First-principles data

* bare monoclinic ZrO2(-111), reaction Zr(CF3COO)3* + CF3COOH(g) → Zr(CF3COO)4* + H* (on O) at a top Zr atom (originally bonded to 6 O), 1.33 nm² cell: RPBE//r²SCAN+rVV10 (remark: not checked against measurements; a state may be metastable) ligand uptake energy (negative = exothermic) 0.41 eV